Simulation summary

crystal	case	method	remark	electron affinity [eV]
WSeTe	sheet, two layers, turned 180°, Te over W	PBE+D3(BJ)	doubtful	4.43
C	sheet, two monolayers in the same orientation, carbon above carbon	rVV10	-	4.29
MoSSe	sheet, two layers, parallel, Se over Mo	HSE06	doubtful	4.95
CdCl2	sheet, bilayer, parallel stacking, Cl over Cd	HSE06	-	3.77